BaCaSn2O6 in Fm-3m, cubic by rigid-ion Morse (force field) -> average volume per atom 13.5 Å3/atom
BiSc2InN4 in P4/mmm, tetragonal by PET-OMat-S (machine-learned potential) -> average volume per atom 13.4 Å3/atom